Simulation summary

With PET-MAD-S 1.6+D3(BJ) (machine-learned potential), we obtain for InGaS2 in P6_3mc a bulk modulus B0 of 35 GPa.